DFT results

We ran r²SCAN molecular dynamics on the oxygen recoil atom in HfO2 (hafnium(IV) oxide) (monoclinic baddeleyite, a < b < c, β = 99°, 3-fold coordinated by Hf, 192-atom cell at 0 K, recoil about 3° off [-100] and 59° from the nearest bond direction, path passing 1.0 Å from the Hf atom 3.4 Å ahead, single trajectory at 42.8 eV recoil energy) (remark: the pseudopotentials are a few % off in the closest collision) and found that its time at which the potential energy reaches its maximum is 13.3 fs, its distance of the primary knock-on atom (PKA) from its initial position when the potential energy is highest is 2.46 Å, its d_min(Hf–Hf) reached in the cell is 2.85 Å, its minimum Hf–O pair separation r_min attained in the simulation box is 1.27 Å and its d_min(O–O) reached in the cell is 1.09 Å.